{"compound": "(101) surface of α-cristobalite SiO₂ with 4.9 Q³ silanols per nm²", "system": "reaction O-SiI3* + H2O → O-SiI2(OH)* + HI (co-reactant's ligand exchange; following O-H* + SiI4 → O-SiI3* + HI; the grafted Si is bonded to one O of the surface), cell area 1.63 nm²", "method": "r²SCAN+rVV10", "highest occupied level of the slab (after the step, with any gaseous product gone, relative to vacuum) [eV]": -6.95, "lowest unoccupied level of the slab (after the step, with any gaseous product gone, relative to vacuum) [eV]": -2.00, "change in the cell's outward dipole (after the step, with any gaseous product gone, from the surface before the step) [e Å]": 0.04}